Simulation summary

[r2SCAN+rVV10] ZnGe₄Te₅ (space group #156): volume = 27.5 Å3/atom
[HSE] ZnAl2Te4 (space group Pc): calculated E_g^dir = 2.52 eV, mass density = 4.78 g/cm3, decomposition energy (negative if stable) = 6 meV atom⁻¹ [experiment: ZnAl2Te4 (chalcopyrite type, I-4): density = 4.965 g/cm³ (calculated from X-ray cell)]
[r2SCAN+rVV10] MgGa2SiAs4 (space group I-4), (102) surface (remark: may be polar): surface energy γ = 0.92 J/m^2
[r2SCAN+D4] silicon arsenide (space group #160): modulus of rigidity = 26 GPa, Young's modulus E = 64 GPa
[HSE] GaAl₂As₃ (space group #9): magnetic moment per atom = 0.00 μB/atom
[r²SCAN] HfGeBr₄Cl₂(130) surface (space group #8): surface energy γ = 0.02 J/m^2
[r²SCAN] Ti₅N₂ (space group #15): E_f = -1.22 eV/atom
[r2SCAN, from the optical spectrum] tantalum triselenide (space group #11): free-carrier plasma energy = 1.55 eV
[r²SCAN] Ta3Bi13H4 (space group Pmma): E_f = 0.02 eV/atom
[r²SCAN] CoMn₃N₄(311̄) surface (space group #12): E_vac − E_F = 3.94 eV
[r²SCAN] Na₂Li₂B₂O₅ (space group #63): max. principal κ_L (300 K, BTE, r2SCAN) = 4.18 W/mK
[Boltzmann equation in PET-MAD, on a structure that the potential relaxed and DFT didn't] Ag₂CuTaS₄ (space group #111), temperature: 300: relative coherence contribution to the lattice thermal conductivity at room temperature (BTE, machine-learned potential) = 8.41 %, relative weight of the four-phonon channel in the scattering of phonons that carry heat, from MLIP-based Boltzmann transport at room temperature = 33.2 %, mean free path above which phonons carry half of the heat at room temperature (Boltzmann transport, machine-learned potential) = 34.9 nm, lattice thermal conductivity κ_a at room temperature (Boltzmann transport, ML potential) = 1.33 W/mK, lattice contribution to the thermal conductivity along b at room temperature (Boltzmann transport, ML interatomic potential) = 1.33 W/mK, phonon thermal conductivity along the c axis at room temperature from the BTE with an ML potential = 1.59 W/mK
[r2SCAN with the gap of HSE06, with independent particles] AgAlSi₂P₄ (space group #121): largest principal refractive index at 1550 nm = 3.28
[r2SCANh] magnesium bismuthate (space group #136): magnetic moment per atom = 0.00 μB/atom
[r2SCAN+rVV10] alpha-tin monoxide(001) surface: valence band maximum below the vacuum level = 4.43 eV [experiment: SnO (P4/nmm): ionisation energy = 4.65 eV (film, p-type, measured in air, photoelectron spectroscopy in air)]
[r2SCAN, quasi-harmonic to first order] Os₁₁IrSi₁₂ (space group #143): r2SCAN-calculated average linear thermal expansivity at room temperature = 3.7 ppm/K, mean linear CTE (300–1000 K, r2SCAN) = 4.0 ppm/K, r2SCAN Grüneisen parameter γ at room temperature = 0.86, α_V B_T (300 K, r²SCAN) = 2.30 MPa/K